DFT results

Compound  Symmetry  Case  Theory  Remark  Result
amorphous InGaZnO<sub>4</sub> quenched at 3 K/ps  -  O atom (bonded to 4 In; 2.81 Å from the defect) at an O vacancy (charge 0; the missing O was bonded to 2 In and 1 Zn; nearest metals Zn at 1.6 Å, In at 1.9 Å, In at 1.9 Å, Ga at 3.3 Å and Zn at 3.6 Å)  HSE06 on r2SCAN geometries  such values missed their lab check; a learned potential made the glass  nuclear quadrupole coupling constant C_Q of ¹⁷O 3.36 MHz
WSi<sub>2</sub>  #139  S on Si's site at the stacking fault on (110), rigid-body shift (1/4)[1-11]  RPBE on r2SCAN geometries  not checked against measurements  segregation energy at the site closest to the fault plane (negative = bound) 0.338 eV; E<sub>seg</sub> at the most stable site near the fault, negative for binding 0.014 eV
free-standing (011) slab of polar orthorhombic (Pca21) Hf<sub>0.5</sub>Zr<sub>0.5</sub>O<sub>2</sub> with 8 cation layers  -  polar axis c, Hf and Zr in alternate planes, at -1.5% biaxial strain, with 1 × (OH⁻ added on the positive face and H⁺ added on the negative face) per 36 Å² cell  PBEsol on r2SCAN+rVV10 geometries  not checked against measurements  γ<sub>surf</sub> (mean of both faces, relative to the equally strained crystal and free H2O at 0 K) 1.07 J/m²; energy relative to the bulk monoclinic (P21/c) phase without strain and free H2O at 0 K 373.2 meV per cation; energy of the equally strained parent crystal relative to the unstrained bulk monoclinic (P21/c) phase 69.8 meV per cation
a-In–Ga–Zn–O with cation ratio In:Ga:Zn = 4:1:1  -  O atom (bonded to 3 In and 1 Zn at 1.86 to 2.36 Å), melt-quench model no. 2, without defects  r2SCAN  such values missed their lab check; a learned potential made the glass  nuclear quadrupole coupling constant C_Q of ¹⁷O 1.41 MHz; quadrupolar asymmetry parameter η<sub>Q</sub> 0.72
the reaction AlClI2* → AlI2* + Cl* on Al/Co-terminated CoAl(110)  -  -  harmonic transition-state theory on rev-vdW-DF2  this method missed its lab check on barriers; an adsorbate has partly split  decadic logarithm of the forward rate coefficient in s⁻¹ at 200 °C 1.9; decadic logarithm of the forward rate coefficient in s⁻¹ at 300 °C 3.8; decadic logarithm of the forward rate coefficient in s⁻¹ at 400 °C 5.2
amorphous In-Ga-Zn oxide (In:Ga:Zn = 1:3:2)  -  O atom (bonded to 2 In and 2 Ga; 3.09 Å from the defect) at an O vacancy holding two H (charge 0; as two H on metals; the missing O was bonded to 1 In, 1 Ga and 2 Zn; nearest metals Zn at 1.7 Å, Ga at 1.9 Å, Zn at 2.3 Å, In at 2.4 Å and Zn at 3.5 Å)  r2SCAN  not checked against measurements; a learned potential made the glass; with the core hole its sign may differ  initial-state O 1s core-level binding energy shift relative to the O average in the defect-free film 0.53 eV; O 1s BE shift (initial state only, same atom, defective minus pristine) 0.06 eV
elementary step HCOOH* → CHOH* + O* over Mo(110) in the presence of 1.7 adsorbed PhEt molecules per nm²  -  1.75 nm² cell, PhEt: ethylbenzene  r2SCAN+rVV10//rev-vdW-DF2  the same calculation in rev-vdW-DF2 missed its lab check on clean surfaces' barriers; the search may have missed a lower arrangement of the layer; any barrier to entering the layer is left out  transition-state energy referenced to the vapor-phase reactant -1.40 eV
(0001) surface of β-Si<sub>3</sub>N<sub>4</sub> with 6.0 OH and 6.0 NH groups per square nanometre  -  reaction N-H* + Hf(NO3)4 → N-Hf(NO3)3* + HNO3, supercell area of 1.50 nm²  r2SCAN+rVV10  not checked against measurements; other bonds change too; the slab has a lower form  reaction energy with the products still adsorbed, referenced to the separated reactants -0.10 eV; ΔE<sub>r</sub> for non-interacting reactants going to non-interacting products 0.53 eV; reaction energy for desorption of the gaseous product 0.63 eV
an isolated pair of neutral P and Hf atoms  -  lowest electronic state found, classical scattering by the repulsive part of the potential, Hf striking P at rest, by laboratory energy  scalar-relativistic r2SCAN  not checked against measurements  nuclear stopping cross-section ε<sub>n</sub> at an incident energy of 676 eV 675 eV Å²; nuclear stopping cross-section ε<sub>n</sub> at an incident energy of 2029 eV 1250 eV Å²; nuclear stopping cross-section ε<sub>n</sub> at an incident energy of 6763 eV 2160 eV Å²; nuclear stopping cross-section ε<sub>n</sub> at an incident energy of 20288 eV 3320 eV Å²
gas-phase dissociative ionization e⁻ + iPr-amd → (CH3)2CHNC(CH3)N + iPr⁺ + 2 e⁻  -  parent molecule: the neutral radical of the N,N'-diisopropylacetamidinato ligand  PBE0-D3(BJ)//ωB97X-D3(BJ)  not checked against measurements  thermochemical threshold at 0 K 10.40 eV
NbBr4 adsorbed on Si-terminated NbSi2(10-12)  -  -  optB88-vdW//rev-vdW-DF2  the same calculation in rev-vdW-DF2 missed its lab check on binding energies  harmonic ΔG<sub>ads</sub> at 200 °C, 10 Pa -1.67 eV; harmonic ΔG<sub>ads</sub> at 300 °C, 10 Pa -1.38 eV; harmonic ΔG<sub>ads</sub> at 400 °C, 10 Pa -1.08 eV
N on O's site in amorphous In-Ga-Zn oxide (In:Ga:Zn = 3:1:2)  -  at an O site originally bonded to In at 2.10 Å, In at 2.18 Å, In at 2.21 Å, In at 2.27 Å  HISS  a learned potential made the glass; not checked against measurements, and a related check on crystals missed; one site in one model  energy change on filling the oxygen vacancy from ½N<sub>2</sub> (charge 0 before and -1 after, Fermi level at the conduction band edge, negative if favourable) -0.35 eV; energy change on filling the oxygen vacancy from ½N<sub>2</sub> (charge +2 before and -1 after, Fermi level at the conduction band edge, negative if favourable) -0.64 eV
gas-phase dissociative ionization e⁻ + MgCl(OiPr) → Mg(OiPr) + Cl⁺ + 2 e⁻  -  -  B2GP-PLYP-D3(BJ)//ωB97X-D3(BJ)  not checked against measurements  thermochemical threshold at 0 K 17.59 eV
wurtzite AlN with Y on 16.7% of the cation sites  -  (0001) film at 0% biaxial strain, one quasi-random Al40Y8N48 cell, single domain  PBEsol  the same calculation in r2SCAN+rVV10 missed its lab check  effective d<sub>33</sub> of a film clamped by its substrate, along the film normal 7.18 pm/V
amorphous gallium zinc oxide with an atomic Ga:Zn ratio of 1:1  -  O atom (bonded to 3 Ga and 1 Zn at 1.81 to 2.32 Å), melt-quench model no. 1, without defects  r2SCAN with semicore states  such values missed their lab check; a learned potential made the glass  nuclear quadrupole coupling constant C_Q of ¹⁷O -3.14 MHz
formation of adsorbed 1,3-cyclohexadiene and O* from cyclo[CH(O)CH<sub>2</sub>CH<sub>2</sub>CHCHCH]* on W(110)  -  chd: 1,3-cyclohexadiene  harmonic transition-state theory on optB88-vdW//rev-vdW-DF2  the same calculation in rev-vdW-DF2 missed its lab check on barriers  decadic logarithm of the forward rate coefficient in s⁻¹ at 200 °C 10.8; decadic logarithm of the forward rate coefficient in s⁻¹ at 300 °C 11.2; decadic logarithm of the forward rate coefficient in s⁻¹ at 400 °C 11.6; lg(k<sub>rev</sub>/s⁻¹) at 300 °C, site-normalised, unit coverages -1.7
loss of one O atom from adsorbed COOH to the Ru(0001) surface, leaving COH* and O*  -  -  rev-vdW-DF2  -  O-C bond length in the transition state (breaking bond) 1.81 Å; imaginary frequency of the transition state (magnitude, rigid slab) 536 cm-1; net Bader charge of the adsorbate at the transition state -0.84 e; change in forward activation energy on including zero-point energy -0.09 eV
a-In–Ga–Zn–O with cation ratio In:Ga:Zn = 1:1:2  -  O atom (bonded to 2 In and 2 Zn at 1.96 to 2.30 Å), melt-quench model no. 1, without defects  r2SCAN  such values missed their lab check; a learned potential made the glass  nuclear quadrupole coupling constant C_Q of ¹⁷O -1.89 MHz; quadrupolar asymmetry parameter η<sub>Q</sub> 0.72
α-cristobalite SiO<sub>2</sub>(101) slab bearing 4.9 single silanols (≡Si-OH) per square nanometer of surface  -  band of the symmetric C-H stretch of CH3 bonded to N (4 modes per cell) at the reacting site before the step O-Hf(C5H5)(NMe2)2* → O-HfH(C5H5)(NMe2)* + MeN=CH2 (earlier: HfCp(NMe2)3 binds at O-H and loses NMe2 as HNMe2), simulation cell of 1.6 nm²  rev-vdW-DF2  not checked against measurements  infrared intensity per cell for polarization perpendicular to the surface 45 km/mol
gas-phase reaction NbI5 + H2O → NbI4(OH) + HI  -  -  PBE0-D3(BJ)  -  absolute value of the TS imaginary frequency 643 cm-1; breaking O-H bond length in the transition state 1.428 Å; breaking Nb-I bond length in the transition state 3.413 Å; length of the incipient I-H bond at the first-order saddle point 1.755 Å; length of the incipient Nb-O bond at the first-order saddle point 2.014 Å
gas-phase reaction e + OAc → CH<sub>3</sub>⁺ + CO<sub>2</sub> + 2e  -  parent molecule: the neutral radical of the acetato ligand  r2SCAN-D4//ωB97X-D3(BJ)  not checked against measurements  thermochemical threshold at 0 K 9.68 eV
a 5-atom Mo cluster on Co(0001)  -  lowest flat-lying form  RPBE  -  shortest Mo-Mo bond length in the cluster 2.25 Å; minimum distance to surface Co atoms 2.42 Å; Bader net charge on the supported cluster (positive = electron-deficient) 0.88 e; Hirshfeld net spin population N↑ − N↓ of the cluster 0.3 μ_B; cluster–support adhesion energy, E<sub>adh</sub> (gas-phase cluster fixed in the adsorbed geometry as reference, positive for binding) 11.37 eV
shorted FeCAP made of (111)-oriented Pca21 Hf<sub>0.5</sub>Zr<sub>0.5</sub>O<sub>2</sub> and Ru(0001) electrodes  -  6 cation planes thick, ordered alloy, hcp Ru strained to fit the film, abrupt single-domain model, polarization counted from cubic fluorite, with 1 O added for each outermost cation at its top interface, polarized toward the top interface  r2SCAN+rVV10  not checked against measurements; includes any change in the interface's reconstruction  O insertion energy at the stoichiometric interface (μ<sub>O</sub> from O<sub>2</sub> at 0 K, no correction applied) -2.74 eV per O added
amorphous HfO<sub>2</sub> surface at a coverage of 6.7 OH per nm²  -  surface O atom (bonded to 2 Hf, and to O of the adsorbate; 2.2 Å below the adsorbate-free surface's top heavy atom) beside adsorbed atomic O, adsorption density 0.84 nm⁻²  r2SCAN on r2SCAN+rVV10 geometries  one small patch, and a learned potential made the glass; a bond of the surface opens  ground-state partial charge on O from Bader analysis -0.70 e
gas-phase transition state leading from Si(OCH<sub>3</sub>)<sub>3</sub>(CH<sub>2</sub>CH<sub>2</sub>CH<sub>3</sub>) + SiF(OSiH<sub>3</sub>)<sub>3</sub> to SiF(OCH<sub>3</sub>)<sub>2</sub>(CH<sub>2</sub>CH<sub>2</sub>CH<sub>3</sub>) + Si(OCH<sub>3</sub>)(OSiH<sub>3</sub>)<sub>3</sub>  -  singlet path; second reactant: a molecular model of a fluoride; surface modeled: silica  ωB97X-D3(BJ)  -  Si-O distance (breaking bond) 1.93 Å; bond order (Mayer) of the Si–O bond undergoing cleavage 0.50; Si-F distance (breaking bond) 2.24 Å; bond order (Mayer) of the Si–F bond undergoing cleavage 0.23; Si-F distance (forming bond) 1.77 Å; MBO of the forming Si–F bond 0.71
gaseous TaI  -  name: tantalum monoiodide  ωB97X-D3(BJ)  a ground state's spin is unsure  zero-point energy E<sub>ZP</sub> 0.013 eV; harmonic frequency 211 cm-1
amorphous indium zinc oxide with an atomic In:Zn ratio of 2:1  -  In atom (neighbours O at 2.15, 2.15, 2.22, 2.33 and 2.44 Å; H at 1.91 Å; nearest metal Zn at 3.16 Å; 1.91 Å from the defect) at interstitial H (charge -1; as H on metal; nearest metals In at 1.9 Å, In at 2.1 Å, In at 3.6 Å, In at 3.7 Å and In at 3.8 Å)  r2SCAN  not checked against measurements; a learned potential made the glass; usually not the lowest form at this charge; without the cell's charged background, about 0.2 eV higher per unit of positive charge; with the core hole its sign may differ  initial-state In 1s core-level binding energy shift relative to the In average in the defect-free film 0.21 eV; In 1s BE shift (initial state only, same atom, defective minus pristine) -0.03 eV
GaP  -  Au on the Ga site (AuGa), M<sub>tot</sub> = 1 μ_B at q = -1, M<sub>tot</sub> = 0 μ_B at q = -2  HISS  such barriers missed their lab check, and real ones can be far lower  Marcus barrier for conduction-band electron capture by the -1 charge state 2.21 eV; Marcus barrier for hole capture in charge state -2 1.59 eV
the aqueous cleavage of the Si-H bond of Si(OSiH3)(SiH3)(OH)-H (a cluster model of silicon with oxygen) by HF  -  3 further explicit waters, etchant at 1 mol/L, associative path  ωB97M-V/SMD//B3LYP-D4  this method missed its lab check  Δ‡G at 25 °C (greatest increase from the reactants or any preceding local minimum) 69.5 kJ mol⁻¹; common logarithm of the transition-state theory (TST) rate per bond per second in 1 molar etchant at 25 °C 0.6; log10 k<sub>Eyring</sub> (second order, per bond, k in L mol⁻¹ s⁻¹, dilute limit, 25 °C) 0.6
gas-phase dissociation In(iPr)2 → In(iPr) + iPr  -  -  B2GP-PLYP-D3(BJ)//ωB97X-D3(BJ)  not checked against measurements  dissociation energy at 0 K 0.71 eV
gaseous Ru(CO)4(CNMe)  -  name: tetracarbonyl(methyl isocyanide)ruthenium  ωB97M-V without VV10//ωB97X-D3(BJ)  -  magnitude of the dipole moment 5.90 D
boron-doped wurtzite AlN (8.33% of cation sites)  -  (0001) film, 0% biaxial strain, one Al<sub>44</sub>B<sub>4</sub>N<sub>48</sub> SQS  r2SCAN+rVV10  -  CN_eff(Al) 4.0; mean bond length of aluminum atoms 1.883 Å; CN_eff(B) 4.0; mean bond length of boron atoms 1.660 Å; CN_eff(N) 3.8; mean bond length of nitrogen atoms 1.851 Å